Calculated properties

When Li₄YTaO₆ in C2, no. 5 is calculated with r2SCAN+SOC, the r2SCAN+SOC band gap is 4.81 eV. We ran r2SCAN+SOC on KBa₂BiO₅ in Immm, no. 71 and found that its r2SCAN+SOC band gap is 2.05 eV. When C₁₇H₁₃N₃OS in P2₁/m, no. 11 is calculated with r2SCAN+SOC, the r2SCAN+SOC band gap is 2.03 eV. We ran r2SCAN+SOC on Cd2Sb2O7 in Imma and found that its r2SCAN+SOC band gap is 1.51 eV. When MgTiO₃ in P1̄, no. 2 is calculated with r2SCAN+SOC, the r2SCAN+SOC band gap is 3.97 eV. In the lab, MgTiO3 (R-3) shows a band gap of 3.7 eV (298 K). When Rh₂TeSCl₂ in Cm, no. 8 is calculated with r2SCAN+SOC, the r2SCAN+SOC band gap is 0.91 eV. When β1-K₂ThF₆ is calculated with r2SCAN+SOC, the r2SCAN+SOC band gap is 7.17 eV. When C15H17N3O4S in P21 is calculated with r2SCAN+SOC, the r2SCAN+SOC band gap is 2.94 eV. We ran r2SCAN+SOC on C₉H₁₁BO₄ in P1̄, no. 2 and found that its r2SCAN+SOC band gap is 3.92 eV. We ran r2SCAN+SOC on Tl₂AsF₅ in Cmcm, no. 63 and found that its r2SCAN+SOC band gap is 3.77 eV. When C₁₉H₁₆N₂O in P1̄, no. 2 is calculated with r2SCAN+SOC, the r2SCAN+SOC band gap is 2.88 eV. When Rb₂BiNpO₆ in Fm3̄m, no. 225 is calculated with r2SCAN+SOC, the r2SCAN+SOC band gap is 0.70 eV. We ran r2SCAN+SOC on Bi₂ZnO₄ in P4₂/mbc, no. 135 and found that its r2SCAN+SOC band gap is 2.58 eV. We ran r2SCAN+SOC on C12H13IN2O4 in P21 and found that its r2SCAN+SOC band gap is 2.79 eV. We ran r2SCAN+SOC on Cs₂AgP in Cmcm, no. 63 and found that its r2SCAN+SOC band gap is 1.16 eV. When Zr₆CCl₁₄ in Cmce, no. 64 is calculated with r2SCAN+SOC, the r2SCAN+SOC band gap is 1.45 eV. When K₂P₃ in Fddd, no. 70 is calculated with r2SCAN+SOC, the r2SCAN+SOC band gap is 1.26 eV. We ran r2SCAN+SOC on RbTl₂F₃ in Pmc2₁, no. 26 and found that its r2SCAN+SOC band gap is 2.65 eV. We ran r2SCAN+SOC on high-temperature cubic RbClO₄ and found that its r2SCAN+SOC band gap is 6.14 eV. When KAcSnS₄ in P2₁/m, no. 11 is calculated with r2SCAN+SOC, the r2SCAN+SOC band gap is 2.66 eV. We ran r2SCAN+SOC on K₅NaO₃ in C2/m, no. 12 and found that its r2SCAN+SOC band gap is 1.07 eV. When TlAgMoO4 in P21/m is calculated with r2SCAN+SOC, the r2SCAN+SOC band gap is 2.72 eV. We ran r2SCAN+SOC on C₁₈H₂₀N₄O₈ in P1̄, no. 2 and found that its r2SCAN+SOC band gap is 2.22 eV. When ordered Ba₀.₂₅Sr₀.₇₅F₂ in Pm3̄m, no. 221 is calculated with r2SCAN+SOC, the r2SCAN+SOC band gap is 7.22 eV. When Rb6SrCl8 in Fm-3m is calculated with r2SCAN+SOC, the r2SCAN+SOC band gap is 5.76 eV. When Li₂AgLaCl₆ in R3, no. 146 is calculated with r2SCAN+SOC, the r2SCAN+SOC band gap is 3.75 eV. We ran r2SCAN+SOC on LiInZrS₄ in Imma, no. 74 and found that its r2SCAN+SOC band gap is 1.61 eV. When Cu2HfTe2S in C2/m is calculated with r2SCAN+SOC, the r2SCAN+SOC band gap is 0.00 eV. When YMgGaS4 in Imma is calculated with r2SCAN+SOC, the r2SCAN+SOC band gap is 0.82 eV. When SrGa₂P₂ in P2₁/c, no. 14 is calculated with r2SCAN+SOC, the r2SCAN+SOC band gap is 1.46 eV. We ran r2SCAN+SOC on Te₂SO₇ in Pmn2₁, no. 31 and found that its r2SCAN+SOC band gap is 3.53 eV. When C12H24N10O8Zn in P-1 is calculated with r2SCAN+SOC, the r2SCAN+SOC band gap is 3.45 eV.